{"compound": "AlBi2IS4", "space_group": "C2/m", "method": "r2SCAN+rVV10", "⟨V_Bader⟩(Bi) [Å³]": 22.7, "⟨V_Bader⟩(Al) [Å³]": 5.0, "⟨V_Bader⟩(S) [Å³]": 27.7, "⟨V_Bader⟩(I) [Å³]": 43.0}
{"compound": "GaPZr3", "space_group": "Cmcm", "method": "r2SCAN meta-GGA", "⟨V_Bader⟩(Zr) [Å³]": 17.2, "⟨V_Bader⟩(Ga) [Å³]": 26.1, "⟨V_Bader⟩(P) [Å³]": 23.2}
{"compound": "GaNb2Rh", "space_group": "Pmmm", "method": "r2SCAN meta-GGA", "⟨V_Bader⟩(Nb) [Å³]": 14.6, "⟨V_Bader⟩(Rh) [Å³]": 18.5, "⟨V_Bader⟩(Ga) [Å³]": 15.6}
{"compound": "Ga3LaPt", "space_group": "I-4m2", "method": "r2SCAN meta-GGA", "⟨V_Bader⟩(La) [Å³]": 22.1, "⟨V_Bader⟩(Pt) [Å³]": 24.5, "⟨V_Bader⟩(Ga) [Å³]": 17.2}
{"compound": "Ba4PPd", "space_group": "C2/m", "method": "r2SCAN+rVV10", "⟨V_Bader⟩(Ba) [Å³]": 49.5, "⟨V_Bader⟩(Pd) [Å³]": 45.1, "⟨V_Bader⟩(P) [Å³]": 43.2}
{"compound": "AsNNiNp", "space_group": "P4/nmm", "method": "r2SCAN meta-GGA", "⟨V_Bader⟩(Np) [Å³]": 17.8, "⟨V_Bader⟩(Ni) [Å³]": 12.6, "⟨V_Bader⟩(As) [Å³]": 20.2, "⟨V_Bader⟩(N) [Å³]": 11.5}
{"compound": "AuBiS2", "space_group": "R-3m", "method": "r2SCAN+rVV10", "⟨V_Bader⟩(Bi) [Å³]": 22.2, "⟨V_Bader⟩(Au) [Å³]": 34.6, "⟨V_Bader⟩(S) [Å³]": 27.6}
{"compound": "Rb2Se5V", "space_group": "C2", "method": "r2SCAN+rVV10", "⟨V_Bader⟩(Rb) [Å³]": 29.5, "⟨V_Bader⟩(V) [Å³]": 11.0, "⟨V_Bader⟩(Se) [Å³]": 36.8}
{"compound": "Al4Cu2Sc3", "space_group": "C2/m", "method": "r2SCAN meta-GGA", "⟨V_Bader⟩(Sc) [Å³]": 11.8, "⟨V_Bader⟩(Cu) [Å³]": 23.6, "⟨V_Bader⟩(Al) [Å³]": 18.5}
{"compound": "Ba2CdH6O6", "space_group": "P21/c", "method": "r2SCAN meta-GGA", "⟨V_Bader⟩(Ba) [Å³]": 23.6, "⟨V_Bader⟩(Cd) [Å³]": 14.6, "⟨V_Bader⟩(O) [Å³]": 15.9, "⟨V_Bader⟩(H) [Å³]": 2.3}
{"compound": "C13H14N2O3", "space_group": "P21", "method": "r2SCAN+rVV10", "⟨V_Bader⟩(C) [Å³]": 9.5, "⟨V_Bader⟩(H) [Å³]": 6.7, "⟨V_Bader⟩(O) [Å³]": 16.9, "⟨V_Bader⟩(N) [Å³]": 13.6}
{"compound": "NTe3Y3", "space_group": "P21/c", "method": "r2SCAN+rVV10", "⟨V_Bader⟩(Y) [Å³]": 15.9, "⟨V_Bader⟩(N) [Å³]": 17.3, "⟨V_Bader⟩(Te) [Å³]": 43.9}